First-principles data

BaLaPd2 in P21/m | DFT (r2SCAN) | abs(CQ) for La 22.5 MHz | highest zero-field quadrupole resonance frequency of the La nuclei 4.71 MHz